Computed values

formula; space group; method; result; experiment
MnAu6Ga2; C2/c; r2SCAN; "nearest-neighbour Au–Ga distance 2.58 angstrom; nearest-neighbour Mn–Au distance 2.73 angstrom"; -
MnCo4Ga3; R-3m; r2SCAN; "d ln M/d ln V 1.56; incompressibility K 166 GPa"; -
YRuPtGe₂; I4̄m2; r2SCAN; "elastic stiffness C11 244 GPa; elastic stiffness C12 118 GPa; elastic stiffness C13 97.8 GPa; elastic stiffness C33 243 GPa; elastic stiffness C44 71.2 GPa; elastic stiffness C66 106 GPa"; -
Sr2NdSbO6; P21/c; r2SCAN; "avg. Bader vol. (Sr) 16.9 Å^3; avg. Bader vol. (Nd) 16.1 Å^3; avg. Bader vol. (Sb) 8.9 Å^3; avg. Bader vol. (O) 14.8 Å^3"; -
HoCuO₃; Pbcm; r2SCAN; "average Bader charge of Ho 2.24 e; average Bader charge of Cu 1.26 e; average Bader charge of O -1.17 e"; -
Ti₄Co; I4/m; r2SCAN; "d ln M/d ln V 3.67; incompressibility K 122 GPa"; -
SrAl₂(PO₄)₂F₂; P2₁2₁2₁; r2SCAN shifted to the HSE06 gap; "refractive index n_a at 589 nm 1.58; n_b(589 nm) 1.60; refractive index n in the crystallographic c direction at λ = 589 nm 1.60"; -
TiCrMnIr; F-43m; r2SCAN; "Ti 3d partial density of states at the Fermi level per eV per Ti atom 0.036; Cr 3d partial density of states at the Fermi level per eV per Cr atom 0.006; Mn 3d partial density of states at the Fermi level per eV per Mn atom 0.030; Ir 5d partial density of states at the Fermi level per eV per Ir atom 0.003"; -
MnSbF₂; R3̄m; r2SCAN+U+rVV10; "saturation magnetisation μ_0M_s 0.73 T; spin polarisation at the Fermi level -2 %"; -
C₃H₇KN₈O₄; P1̄; r2SCAN+rVV10; enthalpy of formation -0.42 eV per atom; -
Rb₂Ag₂NpTe₄; C2/m; r2SCAN+rVV10; "4p orbital population per Rb atom (occupied states) 6.0; normalized first moment of the occupied Rb 4p projected density of states about the VBM -11.48 eV; 4d orbital population per Ag atom (occupied states) 9.9; normalized first moment of the occupied Ag 4d projected density of states about the VBM -4.07 eV; 6d orbital population per Np atom (occupied states) 2.3; 5f orbital population per Np atom (occupied states) 4.0"; -
AgCrHfS4; P2/m; r2SCAN; "average Bader charge of Ag 0.53 e; average Bader charge of Cr 1.41 e; average Bader charge of Hf 2.24 e; average Bader charge of S -1.04 e"; -
Nb₅Si₄; P6₃/mcm; r2SCAN; "4d orbital population per Nb atom (occupied states) 4.4; centroid of the occupied Nb 4d PDOS (E_F = 0) -2.99 eV; 3p orbital population per Si atom (occupied states) 2.7; centroid of the occupied Si 3p PDOS (E_F = 0) -3.95 eV"; -
Y₄Bi₃Se; Cmmm; r2SCAN+rVV10; density of states at the Fermi level with spin-orbit coupling 0.28 per eV per atom; -
In₂TeO₆; Pnnm; HSE06; "calculated lowest direct bandgap 3.40 eV; calculated E_gap with SO coupling 3.41 eV; calculated spin-orbit-corrected direct band-gap energy 3.41 eV"; -
Bi2S3; C2/m; r2SCAN shifted to the HSE06 gap with spin–orbit coupling; "static refractive index n(0) 3.75; optical permittivity ε_opt 14.1; 589 nm refractive index 4.69; long-wavelength birefringence 0.229; Δn(589 nm) 0.634; direct-transition absorption onset at α = 1 × 10⁴ cm⁻¹ 1.19 eV"; Bi2S3 (orthorhombic, Pnma): electronic permittivity 10.9